Simulation summary

Calculations on GaAl2Sb3 in C2221 with WC yield a volume per atom of 29.5 Å3/atom.
With MACE-MPA-0 (machine-learned potential), we obtain for HfLiPtTl in F-43m, #216 a volume per atom of 17.3 Å3/atom.